{"formula": "In_W in free-standing monolayer 2H-WS₂", "xc": "rev-vdW-DF2", "remark": "such values missed their lab check", "transition level below conduction band (0/-1) [eV]": 0.87}
{"formula": "NH2 on Se's site in free-standing monolayer 2H-WSe2", "xc": "r2SCAN+rVV10 with spin–orbit coupling", "remark": "such values missed their lab check", "transition level below conduction band (0/-1) [eV]": -0.26}
{"formula": "V_O in amorphous In-Ga-Zn-O (In:Ga:Zn = 2:3:1 at. ratio)", "case": "per-site values, averaged", "xc": "r²SCAN", "remark": "a learned potential made the glass; not checked against measurements; the RPA puts such levels lower in energy; some of its traps are shallow in r2SCAN, and may ionise in a larger cell", "transition level below conduction band (+2/0) [eV]": -0.29}
{"formula": "chlorine substituting for oxygen in amorphous Ga₂O₃", "case": "on a threefold-coordinated O site with Ga neighbors at 1.90, 1.90 and 1.98 Å in the pristine host", "xc": "DD-PBE0", "remark": "a learned potential made the glass; not checked against measurements; one site in one model; one of its charges may have a lower form", "transition level below conduction band (+1/-1) [eV]": 0.26}
{"formula": "oxygen interstitial (O_i) in amorphous In-Ga oxide with In:Ga = 1:1", "case": "site whose relaxed q = 0 state is a peroxy group, bonds in Å: first O to Ga 1.91 and In 2.38, second O to In 2.12 and 2.13", "xc": "HSE06", "remark": "a learned potential made the glass; not checked against measurements, and a related check on crystals missed; a single hole may be bound too weakly; one site in one model", "transition level below conduction band (0/-1) [eV]": 0.31, "transition level below conduction band (-1/-2) [eV]": 1.10, "transition level above valence band (0/-1) [eV]": 2.24, "transition level above valence band (-1/-2) [eV]": 1.46}
{"formula": "self-trapped holes (a peroxide at charge +2) in amorphous Ga-Zn oxide (Ga:Zn = 1:2)", "case": "average over sites at the VBM", "xc": "HISS", "remark": "a learned potential made the glass; not checked against measurements, and a related check on crystals missed", "transition level below conduction band (+2/0) [eV]": 2.58, "transition level above valence band (+2/0) [eV]": 1.05}
{"formula": "monoclinic HfO2", "sg": "P21/c", "case": "In on Hf's site", "xc": "DD-RSH-CAM", "remark": "a charge may not be stable; this method missed its lab check", "transition level below conduction band (-1/-3) [eV]": 0.12}
{"formula": "an interstitial O2 molecule in amorphous In-Zn oxide (In:Zn = 1:2)", "case": "mean over sites beside voids", "xc": "HSE06 (relaxed in HSE06)", "remark": "a learned potential made the glass; not checked against measurements, and a related check on crystals missed", "transition level below conduction band (0/-2) [eV]": 0.64, "transition level below conduction band (0/-1) [eV]": 0.89}